Calculations on Cd2AsCl in No. 187 with DFT (LDA) yield a volume of 22.8 Å³/atom.